Calculated properties

a 5-layer stack of MoS2 in AbA BcB CaC BcB CaC stacking, sites lettered from the bottom, anions in capitals by rev-vdW-DF2 with spin-orbit coupling (remark: not checked against measurements) → V_2 − V_1 (mean electrostatic potential at each layer's atoms, layers numbered from the bottom) -52.8 mV, V_3 − V_2 (mean electrostatic potential at each layer's atoms, layers numbered from the bottom) -61.2 mV, V_4 − V_3 (mean electrostatic potential at each layer's atoms, layers numbered from the bottom) 59.9 mV, V_5 − V_4 (mean electrostatic potential at each layer's atoms, layers numbered from the bottom) -69.9 mV
AbA/BcB/AbA/BaB/AbA-stacked 5-layer WS2, stacking notation starts at the bottom, capitals mark anions by r2SCAN+rVV10 (remark: not checked against measurements) → V_2 − V_1 (mean electrostatic potential at each layer's atoms, layers numbered from the bottom) -46.4 mV, net electron transfer from layer 1 to the overlying layer 2 1.67 ×10¹² cm⁻², V_3 − V_2 (mean electrostatic potential at each layer's atoms, layers numbered from the bottom) 54.6 mV, net electron transfer from layer 2 to the overlying layer 3 -1.70 ×10¹² cm⁻², V_4 − V_3 (mean electrostatic potential at each layer's atoms, layers numbered from the bottom) -0.6 mV, net electron transfer from layer 3 to the overlying layer 4 0.04 ×10¹² cm⁻²
AbA BcB AbA BcB AbA BcB polytype of 6-layer MoSe2, stacking notation starts at the bottom, capitals mark anions by optB86b-vdW (remark: not checked against measurements) → V_2 − V_1 (mean electrostatic potential at each layer's atoms, layers numbered from the bottom) -39.5 mV, V_3 − V_2 (mean electrostatic potential at each layer's atoms, layers numbered from the bottom) 47.8 mV, V_4 − V_3 (mean electrostatic potential at each layer's atoms, layers numbered from the bottom) -47.8 mV, V_5 − V_4 (mean electrostatic potential at each layer's atoms, layers numbered from the bottom) 47.8 mV, V_6 − V_5 (mean electrostatic potential at each layer's atoms, layers numbered from the bottom) -58.3 mV
a 4-layer stack of InSe in AbbA CaaC AbbA BaaB stacking, sites lettered from the bottom, anions in capitals by r2SCAN+rVV10 (remark: not checked against measurements) → V_2 − V_1 (mean electrostatic potential at each layer's atoms, layers numbered from the bottom) 16.1 mV, net electron transfer from layer 1 to the overlying layer 2 -0.45 ×10¹² cm⁻², V_3 − V_2 (mean electrostatic potential at each layer's atoms, layers numbered from the bottom) -2.4 mV, net electron transfer from layer 2 to the overlying layer 3 0.35 ×10¹² cm⁻², V_4 − V_3 (mean electrostatic potential at each layer's atoms, layers numbered from the bottom) -13.6 mV, net electron transfer from layer 3 to the overlying layer 4 0.10 ×10¹² cm⁻²
4-layer stack of GaSe in AbbA BccB CaaC AbbA stacking, stacking notation starts at the bottom, capitals mark anions by LDA (remark: not checked against measurements) → V_2 − V_1 (mean electrostatic potential at each layer's atoms, layers numbered from the bottom) -21.2 mV, V_3 − V_2 (mean electrostatic potential at each layer's atoms, layers numbered from the bottom) -30.2 mV, V_4 − V_3 (mean electrostatic potential at each layer's atoms, layers numbered from the bottom) -41.1 mV
AbA/CaC/AcA/CbC/BcB-stacked 5-layer WSe2, stacking notation starts at the bottom, capitals mark anions by rev-vdW-DF2 (remark: not checked against measurements) → V_2 − V_1 (mean electrostatic potential at each layer's atoms, layers numbered from the bottom) 61.1 mV, V_3 − V_2 (mean electrostatic potential at each layer's atoms, layers numbered from the bottom) 0.1 mV, V_4 − V_3 (mean electrostatic potential at each layer's atoms, layers numbered from the bottom) -51.7 mV, V_5 − V_4 (mean electrostatic potential at each layer's atoms, layers numbered from the bottom) -10.8 mV
4-layer stack of H-MoTe2 in AbA BcB CaC AbA stacking, stacking notation starts at the bottom, capitals mark anions by HSE06 on r2SCAN+rVV10 geometries (remark: not checked against measurements) → V_2 − V_1 (mean electrostatic potential at each layer's atoms, layers numbered from the bottom) -43.4 mV, V_3 − V_2 (mean electrostatic potential at each layer's atoms, layers numbered from the bottom) -53.0 mV, V_4 − V_3 (mean electrostatic potential at each layer's atoms, layers numbered from the bottom) -59.2 mV
8-layer stack of BN in Ab Bc Ca Ab Bc Ca Ab Bc stacking, stacking notation starts at the bottom, capitals mark anions by rev-vdW-DF2 (remark: not checked against measurements) → V_2 − V_1 (mean electrostatic potential at each layer's atoms, layers numbered from the bottom) 163.1 mV, V_3 − V_2 (mean electrostatic potential at each layer's atoms, layers numbered from the bottom) 143.4 mV, V_4 − V_3 (mean electrostatic potential at each layer's atoms, layers numbered from the bottom) 142.4 mV, V_5 − V_4 (mean electrostatic potential at each layer's atoms, layers numbered from the bottom) 142.2 mV, V_6 − V_5 (mean electrostatic potential at each layer's atoms, layers numbered from the bottom) 141.9 mV, V_7 − V_6 (mean electrostatic potential at each layer's atoms, layers numbered from the bottom) 140.0 mV
4-layer stack of WSi2N4 in AbBcBbA BcCaCcB AbBcBbA BcCaCcB stacking, stacking notation starts at the bottom, capitals mark anions by rev-vdW-DF2 (remark: not checked against measurements) → V_2 − V_1 (mean electrostatic potential at each layer's atoms, layers numbered from the bottom) 137.2 mV, V_3 − V_2 (mean electrostatic potential at each layer's atoms, layers numbered from the bottom) -133.0 mV, V_4 − V_3 (mean electrostatic potential at each layer's atoms, layers numbered from the bottom) 132.3 mV
stack of α-In2Se3-type Ga2Se3 (fourfold side up), α-In2Se3-type Ga2Se3 (fourfold side down) and α-In2Se3-type Ga2Se3 (fourfold side down) (bottom to top) in AcBbA BaAcB AbBcA stacking, stacking notation starts at the bottom, capitals mark anions by LDA (remark: not checked against measurements; rough, as the gap is nearly or fully closed) → V_2 − V_1 (mean electrostatic potential at each layer's atoms, layers numbered from the bottom) 103.4 mV, V_3 − V_2 (mean electrostatic potential at each layer's atoms, layers numbered from the bottom) -884.7 mV
4-layer stack of GaS in AbbA BccB CaaC AbbA stacking, stacking notation starts at the bottom, capitals mark anions by LDA (remark: not checked against measurements) → V_2 − V_1 (mean electrostatic potential at each layer's atoms, layers numbered from the bottom) -17.6 mV, V_3 − V_2 (mean electrostatic potential at each layer's atoms, layers numbered from the bottom) -23.3 mV, V_4 − V_3 (mean electrostatic potential at each layer's atoms, layers numbered from the bottom) -29.2 mV
3-layer stack of α-In2Se3 (fourfold side down) in AbBcA BaAcB AbBcA stacking, stacking notation starts at the bottom, capitals mark anions by optB86b-vdW (remark: not checked against measurements; rough, as the gap is nearly or fully closed) → V_2 − V_1 (mean electrostatic potential at each layer's atoms, layers numbered from the bottom) -654.1 mV, V_3 − V_2 (mean electrostatic potential at each layer's atoms, layers numbered from the bottom) -612.8 mV